Calculated properties

r²SCAN gives a statistically disordered mixed crystal of Cu2Cd0.75Mn0.25SnS4 [I-42m] a mean sizes of spin moments in atomic spheres (Mn) of 4.18 μB.
r²SCAN+U predicts that a statistically disordered mixed crystal of Zn0.5Ni1.5P2O7 [C2/m] has a mean sizes of spin moments in atomic spheres (Ni) of 1.73 μB.